Calculated properties

Q: What does r2SCANh give for Au2MgO4 (space group I41/a)?
A: The electronic permittivity is 6.25, the lowest optical vibration at Γ is -77 cm⁻¹ and the highest vibration at Γ, with the longitudinal shift is 703 cm⁻¹.

Q: What does r²SCAN give for TiZr2GeO8 (space group I-42m)?
A: The electronic permittivity is 5.53, the lowest optical vibration at Γ is 145 cm⁻¹, the highest vibration at Γ, with the longitudinal shift is 787 cm⁻¹ and the mean frequency of the polar vibrations is 229 cm⁻¹.

Task: estimate the r2SCANh result for TiGaCdLaO6 (space group Pc).
Answer: electronic permittivity 4.91, lowest optical vibration at Γ 83 cm⁻¹ and highest vibration at Γ, with the longitudinal shift 773 cm⁻¹

Task: estimate the r²SCAN result for Ta2ZrMg5N8 (space group P-1).
Answer: electronic permittivity 7.75, lowest optical vibration at Γ 93 cm⁻¹ and highest vibration at Γ, with the longitudinal shift 784 cm⁻¹

Task: estimate the r²SCAN result for Zn2SrBaO4 (space group Amm2).
Answer: electronic permittivity 4.01, lowest optical vibration at Γ 37 cm⁻¹, highest vibration at Γ, with the longitudinal shift 669 cm⁻¹ and mean frequency of the polar vibrations 45 cm⁻¹

Task: estimate the r2SCANh result for Mo2V2O11 (space group P1).
Answer: electronic permittivity 4.98, lowest optical vibration at Γ 36 cm⁻¹, highest vibration at Γ, with the longitudinal shift 1103 cm⁻¹, largest principal Born charge of Mo 10.15 e and largest principal refractive index 2.46

Q: What does r²SCAN give for aluminum nitride (AlN)?
A: The electronic permittivity is 4.20, the lowest optical vibration at Γ is 250 cm⁻¹ and the highest vibration at Γ, with the longitudinal shift is 924 cm⁻¹.
Experiment gives AlN (P63mc) an electronic permittivity of 4.6.

Task: estimate the r2SCANh result for magnesium tungstate (MgWO4) (space group C2/m).
Answer: electronic permittivity 2.98, lowest optical vibration at Γ 34 cm⁻¹ and highest vibration at Γ, with the longitudinal shift 1049 cm⁻¹